When an S vacancy with 2 F atoms added near the interface between amorphous HfO₂ and monolayer MoS₂ (located in the single layer of MoS₂, 1.5 Å off interface #1) is calculated with HSE06+D3(BJ) (remark: one site in one model; not checked against measurements), the passivation energy relative to molecular F₂, EF at mid-gap of single-layer MoS₂, negative when exothermic is -6.91 eV and the passivation reaction energy (negative if exothermic) from 2 HF, releasing H2 (Fermi level at mid-gap of monolayer MoS2) is -1.10 eV.
When an N vacancy with added F near the interface of Al2O3 on GaN(0001) (6.2 Å into the GaN from interface 2, the N face, (000-1), of GaN against Al2O3) is calculated with r²SCAN (remark: one site in one model; not checked against measurements), the defect passivation energy with a reservoir of F₂ molecules and a mid-gap Fermi level in GaN (negative for an exothermic reaction) is -4.26 eV and the passivation energy E_pass (HF in, 1/2 H₂ out, negative = exothermic) at midgap Fermi level of GaN is -1.44 eV.